DFT results

Formula & System & Theory & Remark & Result \\
\hline
gaseous Si(CH2Ph)F3 & - & PBE0-D3(BJ) & - & molecular dipole moment 2.32 D; energy of the highest occupied molecular orbital -7.24 eV; computed HOMO–LUMO gap 6.70 eV; zero-point vibrational energy (ZPVE) 337.9 kJ mol⁻¹; S°_298 419 J/(mol K); harmonic wavenumber of the most intense infrared absorption 971 1/cm \\
gaseous FeF(CO)2 & name: dicarbonylfluoroiron & ωB97M-V without VV10//ωB97X-D3(BJ) & a ground state's spin is unsure & dipole moment μ 3.67 D \\
gaseous Mo(NEt2)4 & - & PBE0-D3(BJ) & - & molecular dipole moment 0.00 D; energy of the highest occupied molecular orbital -3.87 eV; computed HOMO–LUMO gap 3.61 eV; zero-point vibrational energy (ZPVE) 1457.5 kJ mol⁻¹; S°_298 782 J/(mol K); harmonic wavenumber of the most intense infrared absorption 3124 1/cm \\
Cd + Tl system (two neutral atoms in free space) & positive sign corresponds to δ+ on Tl, lowest electronic state obtained & scalar-relativistic r²SCAN & - & dipole moment μ at an interatomic distance of 2.6 Å -0.05 D; dipole moment μ at an interatomic distance of 2.8 Å -0.05 D \\